First-principles data

GGA-PBE gives AlInGa2O6 (space group P-3m1, no. 164) an atomic volume of 11.1 Å3/atom.

GGA-PBEsol predicts that Ta2WCo9 (space group R3m) (-0.75% uniaxial strain along [11-20]) has an atomic volume of 11.3 Å3/atom.